At the WC level, a $\mathrm{Vac_{Te}}^{×}$ center (next to 2 Cd and 2 Zn) in Cd1 Te4 Zn3 (space group Pmm2) (32 atoms/cell) shows a calculated widest gap near the Fermi level of 1.517 eV and a calculated gap between filled and empty levels of 1.517 eV.
At the BEEF-vdW level, Sc5GeS5 (space group C2/m) shows a density of states within about 0.4 eV of the Fermi level of 0.240 states/eV per atom.
According to HSEsol, the (010) surface of Au1 Li1 P2 (space group C2/m) (14.5 Å thick film) has a work function of 5.16 eV.
According to MS-PBEl, Hf substituting for Al in B2 CoAl (space group Pm-3m) (6.25% Hf) has a density of states within about 0.4 eV of the Fermi level of 0.528 states/eV per atom.
According to HISS, a $\mathrm{Fe_{Cu}}$ center in Cu1 Rh1 Se4 (space group P2/m) (1/4 substitution) has a net spin moment of the cell of 3 μB and a largest spin moment on one atom of 3.273 μB.
According to PET-OMat-S+D3(BJ) (machine-learned potential), a $\mathrm{Sb_{Mg}}$ center (site 3 of 3) in Mg3 O8 Zn5 (space group R3m) (1/9 substitution) has a substitution energy of 5.18 eV.
According to optPBE-vdW, a neutral Co vacancy in RhCo2 (space group Fd-3m) (24-atom cell) has a density of states within about 0.4 eV of the Fermi level of 1.186 states/eV per atom, a spin polarisation near the Fermi level of -56.33 %, a net spin moment of the cell of 34.74 μB and a largest spin moment on one atom of 1.856 μB.
At the PBEsol+DMFT level, Fe1 Hf6 Sn2 (space group P$\bar{6}$2m) shows a calculated band gap of 0.00 eV.
According to GGA-PBEsol, Bi2 In2 Pd4 Sb1 Sn1 (space group Cm) has a longitudinal speed of sound in a polycrystal of 3.598 km/s, a transverse speed of sound in a polycrystal of 1.628 km/s and an elastic Debye temperature of 194.7 K.
According to OFR2, Nb3Fe (space group P4/mmm) (remark: doubtful) has a largest spin moment on one atom of 1.001 μB.
At the HSE level, In2 La2 Se5 Te1 Zn2 (space group Pm) shows a mean distance from Te to its nearest neighbour of 2.651 Å and a mean distance from Se to its nearest neighbour of 2.684 Å.
According to MACE-MPA-0 (machine-learned potential), a $\mathrm{O_{N}}$ center (site 1 of 2) in C1 N3 Ti8 (space group P$\bar{4}$m2) (1/6 substitution) has a substitution energy of -1.48 eV.